[r2SCAN] Mg₃AgCu₂ in #164: basal-plane resistivity due to electron-phonon scattering at 300 K = 4.165 μΩ cm, 300 K lattice-scattering resistivity along c = 4.311 μΩ cm, EPC constant λ = 0.261, electronic MFP λe (T = 300 K) = 21.88 nm